DFT results

Q: What does r²SCAN give for Tl<sub>2</sub>Rh<sub>5</sub>O<sub>10</sub> (P2<sub>1</sub>/m)?
A: The formation energy per atom is -0.88 eV atom⁻¹.

Task: estimate the r2SCAN+rVV10 result for Cd<sub>4</sub>Al<sub>6</sub>Te<sub>13</sub> (I-43m).
Answer: formation energy per atom -0.37 eV atom⁻¹

Q: What does r²SCAN give for CoNi<sub>2</sub>OsIr<sub>2</sub>Pt<sub>4</sub> (P4mm)?
A: The mean atomic volume is 13.7 Å³ per atom.

Q: What does HSE06 give for Na<sub>3</sub>NbO<sub>4</sub> (I-43m)?
A: The calculated E<sub>g</sub>^dir is 5.75 eV and the calculated E<sub>gap</sub> with SO coupling is 5.73 eV.

Task: estimate the HSE06 result for TlSe-type In<sub>0.5</sub>Ga<sub>0.5</sub>Se.
Answer: calculated E<sub>g</sub>^dir 0.17 eV

Q: What does HSE06 give for Tl<sub>3</sub>AsTe<sub>3</sub> (P2<sub>1</sub>3)?
A: The calculated E<sub>g</sub>^dir is 1.14 eV.

Q: What does the study of adsorption in HSE06+D4 (starting from r2SCAN's structures) give for Ni<sub>3</sub>O<sub>4</sub>(2 0 1) surface (Cmmm)?
A: The adsorption energy ΔE_H calculated with HSE06+D4 is -2.15 eV.

Task: estimate the r2SCAN+rVV10 result for Sc<sub>2</sub>Se<sub>3</sub> (Ia-3).
Answer: formation energy per atom -1.91 eV atom⁻¹

Task: estimate the GGA-PBEsol result for PaAs (Fm-3m).
Answer: compression modulus 128 GPa

Q: What does r²SCAN give for OsAl2 (P6222)?
A: The density ρ is 9.76 g/cc and the cohesive energy per atom is 5.71 eV atom⁻¹.

Task: estimate the r2SCAN+rVV10 result for LiZn<sub>3</sub>InS<sub>5</sub>(1 0 0) surface (I-4).
Answer: surface energy per unit area 0.81 J m-2

Task: estimate the r2SCAN+D4 result for Y<sub>2</sub>BiO<sub>2</sub> (I4/mmm).
Answer: formation energy per atom -2.98 eV atom⁻¹

Q: What does r2SCAN+rVV10 give for triclinic NaCr₄Tc(CO)₂₀(C₂HNF₂)₃(CN)F₂ (No. 1) (remark: the magnetic order is undecided)?
A: The net magnetic moment μ is 0.07 μB per atom.

Q: What does r2SCAN+rVV10 give for HgPdO<sub>2</sub> (P2<sub>1</sub>/c)?
A: The formation energy per atom is -0.53 eV atom⁻¹.

Task: estimate the RPBE result for Ti<sub>2</sub>Mo<sub>2</sub>N<sub>3</sub>(2 0 1) surface (Cmmm).
Answer: nitrogen adsorption energy calculated with the RPBE functional -1.63 eV

Task: estimate the r2SCAN+rVV10 result for TlInP<sub>2</sub> (I-42d).
Answer: density ρ 6.00 g/cc, E<sub>hull</sub> (compound itself excluded from the hull) 110 meV/atom and cohesive energy per atom 3.11 eV atom⁻¹

Q: What does r²SCAN give for Re3CoB3 (Cmcm)?
A: The mean atomic volume is 9.9 Å³ per atom.

Task: estimate the HSE06 result for Cu<sub>6</sub>PtO<sub>8</sub> (P2/m) (remark: the magnetic order is undecided).
Answer: highest magnetic moment on any atom 0.71 μ_B, saturation magnetisation μ_0M_s 0.09 T and lowest energy among non-FM spin configurations, referenced to FM -26 meV per magnetic atom

Q: What does r²SCAN give for Na<sub>3</sub>CuGa<sub>4</sub>Si<sub>8</sub>O<sub>24</sub> (P2)?
A: The density ρ is 4.06 g/cc, the E<sub>hull</sub> (compound itself excluded from the hull) is 29 meV/atom and the cohesive energy per atom is 5.69 eV atom⁻¹.

Q: What does r²SCAN give for Ru<sub>5</sub>Os<sub>3</sub>PdPt (R3m)?
A: The net magnetic moment μ is 0.00 μB per atom.

Task: estimate the r²SCAN result for LiTi2Ta6Nb10C15S6 (C2/m).
Answer: shear modulus G 83 GPa and elastic modulus 203 GPa

Q: What does r²SCAN give for Co<sub>7</sub>Al<sub>4</sub>Te<sub>2</sub> (P4mm)?
A: The mean atomic volume is 13.9 Å³ per atom.

Task: estimate the r²SCAN result for Mg<sub>3</sub>Ni<sub>4</sub>P<sub>4</sub>(1 1 0) surface (Immm) (no spin).
Answer: surface energy per unit area 1.09 J m-2

Task: estimate the r²SCAN result for ScTi<sub>4</sub>N<sub>5</sub> (Immm).
Answer: density ρ 5.19 g/cc, E<sub>hull</sub> (compound itself excluded from the hull) 13 meV/atom, cohesive energy per atom 6.64 eV atom⁻¹ and N(E<sub>F</sub>) 0.37 per eV per atom